Simulation summary

wurtzite ZnO with Sr on 4.17% of the cation sites, stress-free, one quasi-random Zn46Sr2O48 cell, lowest unconstrained path found for polarization reversal in 48 formula units by r2SCAN+rVV10 (remark: not checked against measurements) -> ferroelectric switching energy barrier 59.2 meV per formula unit
La–Al co-doped polar o-phase Hf0.5Zr0.5O2 (Pca2_1) with La on 6.25% and Al on 6.25% of cation sites, compensated by vacancies on 3.12% of O sites, zero pressure, single Hf14Zr14La2Al2O62 SQS realization, lowest switching path found with all atoms free to move independently, 32 f.u. by DFT-r2SCAN (remark: not checked against measurements; the polar phase is strongly distorted; the path passes a structure below both polar states) -> ferroelectric switching energy barrier 5.0 meV per formula unit